DFT results

Calculations on the removal of one surface atom as SiH4(g) on H-covered Si(111) at 5.2 H atoms/nm², starting from the clean (2×2) reconstruction with adatoms and rest atoms (periodic surface cell, 1.53 nm² in area) with HSE06//r2SCAN+rVV10 (remark: not checked against measurements; a rebuilt layer, which a real surface needn't reach; an upper bound) yield an E_removal (easiest site found, any ligands from the surface) of 5.28 eV.